Computed values

the lithium tantalum niobium oxide Li2TaNbO6 (Fm-3m, cubic) was studied in DFT-PBEsol (remark: doubtful), where its electron effective mass m* equals 0.39 m₀.

WSSe (P-3m1, trigonal) (biaxial ε_∥ = -2%, (0001) plane) was studied in GFN1-xTB (tight binding), where its electron effective mass m* equals 0.79 m₀.